PBEsol run on MoCrSi₂ (space group P2₁) finished: DOS spin polarization near EF = 15.24 %, max. atomic spin moment ms = 1.020 μB